| Compound | Space group | System | Functional | Remark | Result |
|---|---|---|---|---|---|
| AuIn2NiPd | P3m1 | (11-20)-oriented surface, d_slab = 6.6 Å | HSE06 | doubtful: it includes the strain energy of another functional's geometry | surface energy 0.9 J/m^2 |
| Ti4Ni2P3 | Amm2 | (010) surface, 10.7 Å film | r2SCAN | - | D(E) averaged from about 0.2 eV below to about 0.2 eV above EF 0.656 states/eV per atom |